Calculated properties

Zn5HgS6 (space group P1) was studied in rVV10 (remark: doubtful: the cell and its end members may not have kept one structure), where its formation energy referenced to the P3221 phases of HgS and ZnS equals 26.22 meV per atom.